| Compound | Symmetry | Theory | Surface energy of the most stable facet and termination [J/m²] | Work function of the most stable termination of the lowest-energy surface [eV] |
|---|---|---|---|---|
| Sc8CN3 | R-3m, rhombohedral | r2SCAN | 1.44 | 4.41 |